DFT results

interstitial H in loosely packed, low-density amorphous InGaZnO4 (4.75 g/cm³), mean over sites by HSE06 (remark: a learned potential made the glass; not checked against measurements; in r2SCAN it would probably ionise first at some sites; a larger cell would probably lower r2SCAN's barrier at some sites) -> lowest elementary-step barrier for H leaving a metal to become a hydroxyl, charge -1 1.22 eV
an O vacancy holding one H in amorphous Ga-Zn oxide (Ga:Zn = 2:1), mean over sites by r2SCAN (remark: a learned potential made the glass; not checked against measurements) -> lowest elementary-step barrier for H leaving a metal to become a hydroxyl, charge +1 1.32 eV, minimum one-step diffusion barrier for H hopping between metal neighbors in the +1 charge state 1.81 eV